Computed values

crystal; system; theory; remark; result
gas-phase formation of WH2(CH3)4 and AlH2(CH3) from WH(CH3)5 and AlH3 via ligand exchange; -; ωB97M-V//ωB97X-D3(BJ); "not checked against measurements; the saddle lies below the separated products"; Δ‡H at 298 K (singlet PES, referenced to separated reactants) -122.1 kJ mol⁻¹
gas-phase silylation Mo((CH3)3CN)2Cl2 + SiH4 → Mo((CH3)3CN)2(SiH3)Cl + HCl; -; PBE0-D3(BJ)//ωB97X-D3(BJ); not checked against measurements; Δ‡H at 298 K (singlet PES, referenced to separated reactants) 112.1 kJ mol⁻¹
gas-phase formation of Sn(CH3)3Cl and Al(CH3)2Cl from Sn(CH3)2Cl2 and Al(CH3)3 via ligand exchange; -; PW6B95-D3(BJ)//ωB97X-D3(BJ); not checked against measurements; Δ‡H at 298 K (singlet PES, referenced to separated reactants) -3.6 kJ mol⁻¹
gas-phase silylation reaction Sn(N(CH3)2)4 + Si2H6 → Sn(N(CH3)2)3(SiH3) + SiH3N(CH3)2; -; ωB97M-V//ωB97X-D3(BJ); not checked against measurements; Δ‡H at 298 K (singlet PES, referenced to separated reactants) 73.7 kJ mol⁻¹
gas-phase abstraction Ru(cod)(CO)3 + Cl → Ru(cyclo[CH2CH2CHCHCH2CHCHCH])(CO)3 + HCl; cod: 1,5-cyclooctadiene; ωB97M-V//ωB97X-D3(BJ); this method missed its lab check on activation energies; activation enthalpy ΔH‡ at 298 K for the doublet pathway from isolated reactants -58.1 kJ mol⁻¹
the gas-phase protolysis WO2Cl2 + HN(CH3)2 → WO2(N(CH3)2)Cl + HCl; -; r2SCAN-D4//ωB97X-D3(BJ); the same calculation in ωB97M-V missed its lab check on activation energies; Δ‡H at 298 K (singlet PES, referenced to separated reactants) 24.4 kJ mol⁻¹
gas-phase reaction TaBr2F3 + HF → TaBrF4 + HBr; -; PBE0-D3(BJ)//ωB97X-D3(BJ); the same calculation in ωB97M-V missed its lab check on activation energies; Δ‡H at 298 K (singlet PES, referenced to separated reactants) -12.9 kJ mol⁻¹
the gas-phase protolysis TaH(CH3O)4 + H2 → TaH2(CH3O)3 + CH3OH; -; PBE0-D3(BJ)//ωB97X-D3(BJ); "the same calculation in ωB97M-V missed its lab check on activation energies; the saddle lies below the separated products"; Δ‡H at 298 K (singlet PES, referenced to separated reactants) 111.7 kJ mol⁻¹
gas-phase reaction TiF4 + HBr → TiBrF3 + HF; -; CCSD(T)//ωB97X-D3(BJ); "the same calculation in ωB97M-V missed its lab check on activation energies; its basis overbinds saddles with such heavy atoms, so the barrier is probably too low"; Δ‡H at 298 K (singlet PES, referenced to separated reactants) 48.4 kJ mol⁻¹
gas-phase reaction SiH2ClN(CH3)2 + HCl → SiHCl2N(CH3)2 + H2; -; PW6B95-D3(BJ)//ωB97X-D3(BJ); the same calculation in ωB97M-V missed its lab check on activation energies; Δ‡H at 298 K (singlet PES, referenced to separated reactants) 118.3 kJ mol⁻¹
the gas-phase abstraction Al(C2H5)3 + F → Al(CH3CH)(C2H5)2 + HF; -; PBE0-D3(BJ)//ωB97X-D3(BJ); "the same calculation in ωB97M-V missed its lab check on activation energies; the saddle lies below the separated products"; activation enthalpy ΔH‡ at 298 K for the doublet pathway from isolated reactants -199.1 kJ mol⁻¹
ligand-exchange reaction SiH2Br2 + SiH4 → SiH3Br + SiH3Br in the gas phase; -; PBE0-D3(BJ)//ωB97X-D3(BJ); not checked against measurements; Δ‡H at 298 K (singlet PES, referenced to separated reactants) 153.8 kJ mol⁻¹
the gas-phase protolysis ReF6 + N2H4 → Re(NH2NH)F5 + HF; -; PBE0-D3(BJ)//ωB97X-D3(BJ); "the same calculation in ωB97M-V missed its lab check on activation energies; strong spin-orbit coupling is left out"; activation enthalpy ΔH‡ at 298 K for the doublet pathway from isolated reactants 3.9 kJ mol⁻¹
gas-phase reaction GaH(C2H5)2 + H2 → GaH2(C2H5) + C2H6; -; ωB97M-V//ωB97X-D3(BJ); this method missed its lab check on activation energies; Δ‡H at 298 K (singlet PES, referenced to separated reactants) 126.7 kJ mol⁻¹
homogeneous gas reaction SiH(CH3)3 + SiCl2 → CH3Si(CH3)2SiHCl2 (bond insertion); -; ωB97M-V//ωB97X-D3(BJ); this method missed its lab check on activation energies; Δ‡H at 298 K (singlet PES, referenced to separated reactants) 54.9 kJ mol⁻¹
gas-phase protolysis TiCp(OH)2Cl + H2O → TiCp(OH)3 + HCl; -; PBE0-D3(BJ)//ωB97X-D3(BJ); "the same calculation in ωB97M-V missed its lab check on activation energies; the saddle lies below the separated products"; Δ‡H at 298 K (singlet PES, referenced to separated reactants) 19.9 kJ mol⁻¹